c-silicon, lithium–platinum complex (Li_i–Pt_Si) by HSE06 → pairing energy for Pt_Si⁰ + Li_i⁺ ⇌ (Pt_Si-Li_i)⁺ (energy released on pairing) 0.35 eV, pairing energy for Pt_Si⁻ + Li_i⁺ ⇌ (Pt_Si-Li_i)⁰ (energy released on pairing) 0.72 eV, pairing energy for Pt_Si⁻ + Li_i⁺ + e⁻ ⇌ (Pt_Si-Li_i)⁻ (energy released on pairing) 0.99 eV